Formula & Space group & Method & Mean force-constant self-term for Sr [N/m] & Mean force-constant self-term for Te [N/m] & Mean force-constant self-term for Se [N/m] \\
\hline
orthorhombic Sr$_{3}$Te$_{2}$Se & #71 & r²SCAN+rVV10 & 67 & 74 & 60 \\